{"formula": "niobium diarsenide", "sg": "I4/mmm, tetragonal", "case": "lattice fixed to that of NbSi2", "xc": "GGA-PBE", "lowest zone-centre optic mode frequency (negative when imaginary) [1/cm]": 209.5}
{"formula": "AlAu", "sg": "Fd-3m, cubic", "xc": "DFT-LDA", "lowest zone-centre optic mode frequency (negative when imaginary) [1/cm]": 81.49}
{"formula": "CdNaSb", "sg": "P4/nmm, tetragonal", "xc": "PET-OMAD-S (machine-learned potential)", "lowest zone-centre optic mode frequency (negative when imaginary) [1/cm]": 46.64}
{"formula": "Cd3Hg2S3Se2", "sg": "R3m", "case": "-0.5% biaxial strain in the (0001) plane", "xc": "GGA-PBE", "lowest zone-centre optic mode frequency (negative when imaginary) [1/cm]": 18.86}